Simulation summary

We ran DFT-r2SCAN on Sb2O3 (Iba2) and found that its electron density-of-states effective mass is 0.57 m0, its smallest principal value of the conduction-band effective mass tensor is 0.50 m0, its maximum directional electron effective mass is 0.67 m0, its interband spacing to the next-higher band at the electron band edge is 1.13 eV, its density of states effective mass of holes mdh is 1.11 m0 and its hole effective mass in the lightest direction is 0.98 m0.
We ran DFT-r2SCAN on FeGeSe2 (Pc) and found that its electron density-of-states effective mass is 6.03 m0, its smallest principal value of the conduction-band effective mass tensor is 1.09 m0, its interband spacing to the next-higher band at the electron band edge is 0.37 eV, its density of states effective mass of holes mdh is 0.84 m0, its hole effective mass in the lightest direction is 0.13 m0 and its hole effective mass in the heaviest direction is 22.45 m0.
We ran r²SCAN+rVV10 on Rb2MnCl4 (I4/mmm) and found that its electron density-of-states effective mass is 9.23 m0, its smallest principal value of the conduction-band effective mass tensor is 5.42 m0, its interband spacing to the next-higher band at the electron band edge is 0.14 eV, its density of states effective mass of holes mdh is 4.79 m0, its hole effective mass in the lightest direction is 5.55 m0 and its hole effective mass in the heaviest direction is 5.95 m0.
We ran r²SCAN+rVV10 on Bi4I3Br (Cmc2_1) and found that its electron density-of-states effective mass is 0.59 m0, its smallest principal value of the conduction-band effective mass tensor is 0.14 m0, its maximum directional electron effective mass is 2.90 m0, its interband spacing to the next-higher band at the electron band edge is 0.01 eV, its density of states effective mass of holes mdh is 1.44 m0 and its hole effective mass in the lightest direction is 0.57 m0.
We ran DFT-r2SCAN on K3TlF4 (I4/mmm) and found that its electron density-of-states effective mass is 3.01 m0, its smallest principal value of the conduction-band effective mass tensor is 0.70 m0, its maximum directional electron effective mass is 2.72 m0, its interband spacing to the next-higher band at the electron band edge is 0.72 eV, its density of states effective mass of holes mdh is 1.94 m0 and its hole effective mass in the lightest direction is 0.54 m0.
When Ca3N2 (R-3c) is calculated with DFT-r2SCAN, the electron density-of-states effective mass is 0.31 m0, the smallest principal value of the conduction-band effective mass tensor is 0.22 m0, the maximum directional electron effective mass is 0.38 m0, the interband spacing to the next-higher band at the electron band edge is 2.11 eV, the density of states effective mass of holes mdh is 8.22 m0 and the hole effective mass in the lightest direction is 2.12 m0.
When LiSr2CuAs2 (Pmmn) is calculated with r²SCAN+rVV10, the electron density-of-states effective mass is 0.70 m0, the smallest principal value of the conduction-band effective mass tensor is 0.17 m0, the maximum directional electron effective mass is 1.945 m0, the interband spacing to the next-higher band at the electron band edge is 0.27 eV, the density of states effective mass of holes mdh is 0.359 m0 and the hole effective mass in the lightest direction is 0.151 m0.
We ran r²SCAN+D4 on zincblende CuI and found that its electron density-of-states effective mass is 0.19 m0, its minimum CB to CB+1 separation ΔE_min around the CBM is 3.34 eV, its smallest principal value of the conduction-band effective mass tensor is 0.19 m0, its maximum directional electron effective mass is 0.19 m0, its interband spacing to the next-higher band at the electron band edge is 3.51 eV and its density of states effective mass of holes mdh is 2.20 m0. In the lab, it shows an electron mass of 0.33 m_e (weighted average over directions).